Calculated properties

- Cd₅S₄Se (#82), carriers: holes: HSE06 with spin-orbit coupling where it matters, at 300 K m*_DOS,h (HSE06) 1.25 m_0